Within ωB97M-V/C-PCM//B3LYP-D4, the aqueous oxidation of the Si-H bond of Si(AsH2)(SiH3)(OH)-H (a cluster model of silicon with arsenic) by H2O2 (3 further explicit waters, etchant at 1 mol/L, an alternative to the lowest path found, one-step oxidation) (remark: this method missed its lab check; probably too high, as this functional overestimates saddles with a long O-O bond) is found to have an effective activation Gibbs energy at 25 °C (maximum rise above the lowest preceding minimum, reactants included) of 165.1 kJ/mol. Within r2SCAN+rVV10, Ca-doped monoclinic Hf0.5Zr0.5O2 (P21/c) with Ca on 3.12% of cation sites and charge-compensating vacancies on 1.56% of O sites (clamped to the polar phase's (001) plane at -3% biaxial strain, in its own lowest orientation, one quasi-random Zr16Hf15CaO63 cell) is found to have an effective coordination of Ca atoms of 5.7, a mean interatomic distance from Ca to its bonded neighbors of 2.243 Å, an effective coordination of Hf atoms of 6.5, a mean interatomic distance from Hf to its bonded neighbors of 2.098 Å, an effective coordination of Zr atoms of 6.5 and a mean interatomic distance from Zr to its bonded neighbors of 2.110 Å. A surface Co atom (bonded to H and 7 Si; 0.6 Å below the adsorbate-free surface's top heavy atom) beside reacted H2S (split into SH (on Co and Si) and H (on Co)) on CoSi2(111) (bare, Si-Co-Si termination) (coverage 0.91 per nm²) was studied in r2SCAN ΔSCF on r2SCAN+rVV10 geometries (remark: its lab check passed, but had no case like this; its calibration, in a metal, may not carry over; other products may be lower), where its Co 2p3/2 core-level binding energy relative to EF (calibrated against one experimental peak) equals 778.54 eV. Within r2SCAN+rVV10, single antimony adatom on suspended monolayer ZrS2 (1T polytype) without defects (where it lands, in a periodic sheet of 48 atoms) (remark: the spin state depends on the k-mesh) is found to have a top filled electronic level, measured from the vacuum level on the side where the atom sits of -4.94 eV and an energy of the lowest unoccupied state referenced to the atom-side vacuum level of -4.86 eV. Within r2SCAN on r2SCAN+rVV10 geometries, a surface Hf atom (bonded to 6 O, and to N of the adsorbate; 1.8 Å below the adsorbate-free surface's top heavy atom; one of 2 alike) beside the adsorbed product of the step O-H* + Hf(NEtMe)4 → O-Hf(NEtMe)3* + HNEtMe on hydroxylated monoclinic HfO2(-111), with 2.3 terminal OH and 2.3 bridging OH per nm² (coverage 0.76 per nm²) (remark: the product may have lower forms) is found to have a ground-state Bader charge of Hf of 2.64 e, a Bader atomic charge q(Hf) in the core-hole final state, hole charge counted of 2.76 e and a max–min spread in initial-state Hf 4f7/2 chemical shifts among like atoms of 0.10 eV. Within r2SCAN, polar orthorhombic (space group No. 29) HfO2 co-substituted with Y (3.12% of cation sites) and Gd (3.12% of cation sites) plus compensating O-site vacancies (1.56% of O sites) (stress-free, one quasi-random Hf30YGdO63 cell, uniform polarization reversal through the tetragonal structure) (remark: not checked against measurements; the tetragonal structure is distorted) is found to have a switching barrier Eb of 68.3 meV per formula unit, a reaction energy of polarization switching, E_final − E_initial, without dopant rearrangement of 20.8 meV per formula unit and a spontaneous polarisation along c, taken as half the switched charge of 47.4 μC cm⁻². Zn_Si in 4H-silicon carbide (4H polytype, charge +1, spin 3/2, on the hexagonal site of Si, about C3v symmetry, nucleus: C with 4 Si at 1.88 to 1.89 Å, 2.95 Å from the atom with the most spin, mean of 6 alike) was studied in HSE06, where its ¹³C isotropic hyperfine parameter a_iso equals 3.01 MHz, its axial component b of the carbon-13 hyperfine tensor (A∥ = a + 2b) equals 2.23 MHz, its integrated spin magnetization in the atom's Voronoi volume equals 0.061 electrons, its net s-electron spin within the atom's projector augmented-wave sphere equals 0.002 electrons and its atomic p spin population ρp (PAW sphere) equals 0.038 electrons. The model's 9 Ga atoms bonded to four O in the amorphous InGaZn4O7 in a stack of amorphous HfO2 on amorphous InGaZn4O7 was studied in PBEsol on HSE06 geometries (remark: atoms' shifts narrowly missed their lab check; one small model of the interface), where its mean initial-state Ga 2p binding energy shift relative to the average in the amorphous InGaZn4O7 interior equals -0.03 eV, its lowest initial-state Ga 2p BE shift with respect to the average line position inside the a-InGaZn4O7 equals -0.37 eV and its highest Ga 2p core-level BE shift excluding final-state effects, referenced to the mean line inside the amorphous InGaZn4O7 equals 0.26 eV. Within RPBE//rev-vdW-DF2, AlCl* → Al* + Cl* on Mo(110) (remark: this method puts whole depositions too far uphill) is found to have a surface reaction energy ΔE, each adsorbate in its own cell of 0.07 eV. gaseous ZrCl(NMe2)⁺ (cation of: chloro(dimethylamido)zirconium) was studied in ωB97M-V//ωB97X-D3(BJ), where its ground state multiplicity M equals 2. an additional sodium atom in the amorphous Al2SiO5 matrix (charge +1, mean over cells) was studied in r2SCAN (remark: a learned potential made the glass), where its Bader charge of Na in the initial-state minimum before the hop equals 0.90 e, its initial-state total magnetic moment for migration equals 0 Bohr magnetons, its nearest-neighbour distance of Na in the initial state of migration equals 2.27 Å and its lattice strain energy of the amorphous network before the migration jump equals 0.41 eV. wurtzite Al0.67Sc0.33N with In on 16.7% of the cation sites (stress-free, one quasi-random Al24Sc16In8N48 cell) was studied in r2SCAN+rVV10 (remark: not checked against measurements), where its cell length a equals 3.327 Å and its unit-cell edge c equals 5.137 Å. Off-center N on Mo's site in Mo5Si3 (I4/mcm) (the 16k Mo site) was studied in LAK + defect scattering theory (remark: not checked against measurements; another form has nearly the same energy), where its Δρ0,avg/c in the dilute limit equals 54.9 μΩ cm per at.%. Ge on Ir's site in fcc Ir (Fm-3m) was studied in RPBE (remark: the same calculation in PBEsol missed its lab check), where its isotropic elastic dipole (positive for lattice expansion) equals 1.1 eV. the gas-phase ion-pair formation e⁻ + SiCpH → SiCp⁺ + H⁻ + e⁻ was studied in CCSD(T)//ωB97X-D3(BJ) (remark: not checked against measurements), where its thermodynamic threshold energy at 0 K equals 7.35 eV. an antiparallel SnS2/HfS2 heterobilayer (SnS2 on top) sliding from AbC AcB to AbC BaC stacking (sites lettered from the bottom, anions in capitals, strained to a common lattice) was studied in rev-vdW-DF2 (remark: not checked against measurements), where its unit-cell parameter equals 3.645 Å, its change in electrostatic potential difference across the slab (vacuum above minus vacuum below) equals -67.0 mV and its switchable 2D polarization (half the absolute change in out-of-plane dipole moment per unit area) equals 0.297 pC/m. Within HSE06, Co_i in diamond cubic silicon (Fd-3m, #227) (net spin 2 μB at charge +1 and 1 μB at charge 0) (remark: the spin is unsure; a lower electronic state was found; such values missed their lab check) is found to have a Franck–Condon shift dFC in charge state +1, from the geometry of charge state 0 of 0.18 eV, a Huang–Rhys factor in charge state +1, starting from the geometry of charge state 0 of 9.8, an effective phonon energy ħΩ in charge state +1, along the +1/0 configuration coordinate of 19 meV, a Franck–Condon shift dFC in charge state 0, from the geometry of charge state +1 of 0.06 eV, a Huang–Rhys factor in charge state 0, starting from the geometry of charge state +1 of 3.9 and an effective phonon energy ħΩ in charge state 0, along the +1/0 configuration coordinate of 15 meV. cleavage of the MoOClI–O bond in gas-phase MoO2ClI was studied in ωB97M-V//ωB97X-D3(BJ) (remark: not checked against measurements; unsure, as CCSD(T) disagrees), where its D_0 equals 5.70 eV. Within r2SCAN + harmonic transition-state theory, a regular Si-N bond near the interface of Si3N4 on the polar faces of GaN (1.1 Å into the amorphous Si3N4 from interface 2, the N face, (000-1), of GaN against Si3N4, total charge 0, reaction: Si-N + H2 → Si-H + H-N) (remark: one path at one site in one model; the bonds that change differ from those named; only H's modes are counted; no tunnelling; not checked against measurements) is found to have a hydrogen-to-deuterium isotope effect on the forward reaction rate at 125 °C of 1.1, a hydrogen-to-deuterium isotope effect on the forward reaction rate at 400 °C of 1.4, a deuterium kinetic isotope effect (kH/kD) for the backward reaction at 125 °C of 2.2 and a deuterium kinetic isotope effect (kH/kD) for the backward reaction at 400 °C of 1.7. peracetic acid-mediated oxidation of the Si–H bond of SiH(GeH3)F-H (a molecular model of SiGe) in water (3 further explicit waters, etchant at 1 mol/L, multistep oxidation) was studied in PBE0-D3(BJ)/SMD//B3LYP-D4 (remark: this method missed its lab check), where its effective activation Gibbs energy at 25 °C (maximum rise above the lowest preceding minimum, reactants included) equals 73.9 kJ/mol and its log10 of the pseudo-first-order Eyring rate constant per bond in s⁻¹ at 25 °C and 1 mol/L etchant equals -0.2. the reactant complex of the gas-phase oxidative addition Co(CO)2(NO) + HI → CoHI(CO)2(NO) (singlet) was studied in PW6B95-D3(BJ)//ωB97X-D3(BJ) (remark: not checked against measurements; spin-contaminated), where its ΔH(298 K) relative to separated reactants equals -45.4 kJ/mol. the gas-phase DEA reaction TaO(NH2) + e⁻ → Ta(NH2) + O⁻ was studied in ωB97M-V//ωB97X-D3(BJ) (remark: not checked against measurements; spin-contaminated), where its thermodynamic threshold energy at 0 K equals 6.39 eV. Within transition-state theory with Eckart tunneling on PW6B95-D3(BJ)//ωB97X-D3(BJ), the gas-phase ligand exchange Si(CH3)3(N(CH3)2) + AlCl3 → SiCl(CH3)3 + Al(N(CH3)2)Cl2 (remark: not checked against measurements; overstated, as the saddle lies below the reactants; the pair may be trapped as a complex) is found to have a log10(k∞/cm³ molecule⁻¹ s⁻¹) at 100 °C of -14.5, a log10(k∞/cm³ molecule⁻¹ s⁻¹) at 200 °C of -14.9, a log10(k∞/cm³ molecule⁻¹ s⁻¹) at 300 °C of -15.2 and a log10(k∞/cm³ molecule⁻¹ s⁻¹) at 400 °C of -15.3. The etch step (*Ge)2(*GeH)GeH + H2O(g) → (*Ge)2GeH(OH) + *GeH2 (H2O breaking the Ge-Ge dimer bond) on H-terminated Ge(100)-(2×1) (one H per dimer atom) (1.28 nm² cell) was studied in r2SCAN+rVV10, where its length of the new germanium–oxygen bond in the reaction product equals 1.81 Å and its length of the new germanium–hydrogen bond in the reaction product equals 1.53 Å. Within r2SCAN, V_O in alpha-quartz silica (net spin 1 μB at charge +1 and 0 μB at charge 0, in a metastable form at charge +1) (remark: one charge is never the lowest (negative U); such energies were too low in their lab check) is found to have a vertical emission energy for radiative electron capture at charge state +1 of 3.58 eV and a Franck-Condon photoionization energy for hole release from charge +1 of 3.03 eV. Within PBE0-D3(BJ), the gas-phase reaction MoF4Cl → MoF3Cl + F is found to have a bond-breaking enthalpy at 298 K of 368.8 kJ/mol and an entropy of reaction at 298 K and 1 bar of 148 J/(mol K). LiPd2Tl (I4/mmm) (r2SCAN structure) was studied in r2SCAN + spin-orbit coupling + Boltzmann transport with a constant mean free path (remark: not checked against measurements), where its transverse orbital magnetoresistance ratio averaged over three axes for field times mean free path of 100 T nm equals 0.53 %, its transverse orbital magnetoresistance ratio averaged over three axes for field times mean free path of 1000 T nm equals 20 %, its orbital LMR at B × MFP = 100 T nm (mean of three axes) equals 0.25 % and its orbital LMR at B × MFP = 1000 T nm (mean of three axes) equals 8.5 %. Within detailed balance with unit sticking on RPBE//rev-vdW-DF2, F* on Ni/Si-terminated NiSi(111) (remark: the same calculation in rev-vdW-DF2 missed its lab check on binding energies) is found to have a log10 of the desorption rate constant in s⁻¹ at 200 °C of -40.4, a log10 of the desorption rate constant in s⁻¹ at 300 °C of -30.8 and a log10 of the desorption rate constant in s⁻¹ at 400 °C of -24.1. Within HSE06 ΔSCF, an O atom (bonded to 4 La at 2.35 to 2.65 Å; 5.6 Å into the amorphous La2O3 from the interface) in a stack of amorphous La2O3 on amorphous SiO2 (remark: atoms' shifts narrowly missed their lab check; one small model of the interface) is found to have an O 1s core-level shift with respect to the mean binding energy in the a-La2O3 interior of -0.01 eV. the intermediate that forms as HBr cleaves the Ga–O bond of an aqueous Ga(OH)2(H2O)-OGa(OH)2(H2O) cluster representing Ga2O3 (3 further explicit waters, etchant at 1 mol/L, its parts already together, a path on which the metal first binds the new group; at this point: with the bond whole and a new group other than water on the metal) was studied in ωB97M-V/SMD//B3LYP-D4, where its Ga-O Wiberg bond order (bond to the leaving group) equals 0.49, its partial charge on the central Ga from IAO population analysis equals 1.17 e, its IAO partial charge of the leaving oxygen atom equals -0.83 e and its Wiberg bond order (WBO) of the new gallium–bromine bond equals 0.87. barium-doped HfO2 in the polar Pca2_1 phase, Ba on 3.12% of cation sites with compensating V_O on 1.56% of O sites ((001) film at +2% biaxial strain, one quasi-random Hf31BaO63 cell, single domain, axis 1 the long one and 3 along the polarization as counted from fluorite) was studied in LDA (remark: not checked against measurements), where its elastic modulus C44 equals 88 GPa, its elastic modulus C55 equals 78 GPa and its elastic modulus C66 equals 110 GPa. Within B2GP-PLYP-D3(BJ)//ωB97X-D3(BJ), cleavage of the Hf(GeH3)Cl2–Cl bond in gas-phase Hf(GeH3)Cl3 (remark: not checked against measurements) is found to have a D_0 of 5.46 eV.